Calculated properties

Ag2TeS (Cmc21), (100) surface, 8.9 Å film by DFT (LDA) (remark: doubtful: it includes the strain energy of another functional's geometry) → E_surf 0.40 J/m2
PtHfSi2(010) (Pmn2_1), 11.4 Å thick film by DFT (PBEsol) → E_surf 1.99 J/m2
GaPtCoMn(110) (F-43m), 6.3 Å thick film by DFT (LDA) (remark: doubtful: it includes the strain energy of another functional's geometry) → E_surf 2.28 J/m2
Al2SrTe4(101) (P4/nbm), 7.7 Å thick film by hybrid DFT (HSE06) → E_surf 0.47 J/m2
Ni3Si4(010) (C2/m), 5.4 Å thick film by DFT (r2SCAN) → E_surf 1.85 J/m2
NiLa2S(001) (Cmcm), 6.2 Å thick film by DFT (PBEsol) → E_surf 1.10 J/m2
Mg2SrAs2(10-11) (P-3m1), 16.9 Å thick film by DFT (PBEsol) → E_surf 0.56 J/m2
Sr2SnS3 (C2/c), (001) surface, 7.9 Å film by hybrid DFT (HSE06) → E_surf 0.38 J/m2
Ni2Se3 (R-3c), (0001) surface, 10.4 Å film by hybrid DFT (HSE06) (remark: doubtful: it includes the strain energy of another functional's geometry) → E_surf 0.04 J/m2
TmS (Fm-3m), (001) surface, 5.5 Å film by PBEsol+SOC → E_surf 0.73 J/m2
La5Ag4Cu (P4/mmm), (101) surface, 3.6 Å film by MACE-MPA-0 (machine-learned potential) → E_surf 0.83 J/m2
La2CoPtGe4 (Amm2), (010) surface, 6.4 Å film by hybrid DFT (HSE06) (remark: doubtful: it includes the strain energy of another functional's geometry) → E_surf 1.41 J/m2
Fr2PdBr6 (Fm-3m), (111) surface, 12.4 Å film by DFT (PBEsol) → E_surf 0.08 J/m2
Ba2SnTe3 (P-3m1), (11-20) surface, 9.5 Å film by DFT (LDA) (remark: doubtful: it includes the strain energy of another functional's geometry) → E_surf 0.53 J/m2
Sr2Pd2Al (Fdd2), (100) surface, 5.1 Å film by PET-OMAD-S (machine-learned potential) → E_surf 0.88 J/m2
ZrLi2F6(10-11) (P-31m), 12.6 Å thick film by PET-MAD-S 1.6 (machine-learned potential) → E_surf 0.48 J/m2
Ag2PtMg6(10-10) (P-3m1), 16.2 Å thick film by PET-OMat-S (machine-learned potential) (remark: doubtful: the cells may differ in a second way, such as a distortion that only some of them made, so their differences needn't come from the stated change) → E_surf 0.78 J/m2
SnFe5(110) (C2/m), 14.2 Å thick film by PET-OMat-S (machine-learned potential) → E_surf 2.12 J/m2
Ta2Nb2CN3 (P-3m1), (11-20) surface, 7.7 Å film by DFT (r2SCAN) → E_surf 2.54 J/m2
L21 InPd2Mn(110), 4.5 Å thick film by AM05 (remark: doubtful: it includes the strain energy of another functional's geometry) → E_surf 1.41 J/m2
Ag2Au2La(100) (I4/mmm), 4.0 Å thick film by DFT (LDA) (remark: doubtful: it includes the strain energy of another functional's geometry) → E_surf 1.25 J/m2
Sc3YMg3(0001) (P6_3/m), 7.8 Å thick film by hybrid DFT (HSE06) (remark: doubtful: it includes the strain energy of another functional's geometry) → E_surf 1.07 J/m2
Zn3PdY3Si2(10-10) (P-62m), 5.9 Å thick film by DFT (PBEsol) → E_surf 1.61 J/m2
Al3GaInSb5(11-20) (R3m), 8.8 Å thick film by r2SCAN+SOC (remark: doubtful: it includes the strain energy of another functional's geometry) → E_surf 0.55 J/m2